First-principles data

1. Ag6Zn2Ga3 in R-3m, #166: DFT-r2SCAN plasma frequency 7.63 eV, rms Fermi velocity 11.4 ×10⁵ m/s, resistivity times mean free path 10.1 ×10⁻¹⁶ Ω m², lowest plasma frequency 7.25 eV, highest plasma frequency 7.82 eV, resistivity times mean free path along best axis 9.35 ×10⁻¹⁶ Ω m²
2. TaCrGe in Pnma, #62: DFT-r2SCAN plasma frequency 1.56 eV, rms Fermi velocity 2.73 ×10⁵ m/s, resistivity times mean free path 56.5 ×10⁻¹⁶ Ω m², lowest plasma frequency 1.42 eV, highest plasma frequency 1.69 eV, resistivity times mean free path along best axis 49.2 ×10⁻¹⁶ Ω m²
3. La6Cu2Al in Immm, #71: DFT-r2SCAN plasma frequency 1.91 eV, rms Fermi velocity 1.83 ×10⁵ m/s, resistivity times mean free path 26.8 ×10⁻¹⁶ Ω m², lowest plasma frequency 1.83 eV, highest plasma frequency 2.01 eV, resistivity times mean free path along best axis 24.4 ×10⁻¹⁶ Ω m²
4. GdCo2Si2 in I4/mmm, #139: DFT-r2SCAN plasma frequency 3.15 eV, rms Fermi velocity 3.60 ×10⁵ m/s, resistivity times mean free path 20.1 ×10⁻¹⁶ Ω m², lowest plasma frequency 3.10 eV, highest plasma frequency 3.17 eV, resistivity times mean free path along best axis 19.2 ×10⁻¹⁶ Ω m²